{"compound": "Sc4SnBiN2", "space_group": "P-6m2", "system": "(11-20) surface, 8.3 Å film", "method": "hybrid DFT (HSE06)", "remark": "doubtful: it includes the strain energy of another functional's geometry", "specific surface energy [J/m2]": 1.25}
{"compound": "CGeSi", "space_group": "I4̄m2, #119", "system": "arsenic-on-silicon substitution (As_Si), 1 of 10 replaced", "method": "optB86b-vdW", "remark": "doubtful: it includes the strain energy of another functional's geometry", "substitution energy [eV]": 0.96}
{"compound": "Ag₃GaIn₂Se₆", "space_group": "C2, #5", "system": "lead-on-indium substitution (Pb_In) (site 1 of 3), 1 of 4 replaced", "method": "B3PW91", "remark": "doubtful: a missing or small moment may come from starting with too little spin, or none", "calculated largest eigenvalue gap in the neighborhood of the Fermi level [eV]": 0.823, "calculated energy gap between occupied and unoccupied states [eV]": 0.000, "total spin moment ms of the cell [μB]": 0.000, "maximum spin magnetic moment on a single atom [μB]": 0.000}
{"compound": "C₃Ta₅V", "space_group": "P3m1, #156", "system": "neutral vanadium antisite on the tantalum site (site 3 of 5), 36-atom supercell, referenced to the pure elements", "method": "hybrid DFT (HSE06)", "remark": "doubtful: it includes the strain energy of another functional's geometry", "energy of formation [eV]": 0.57}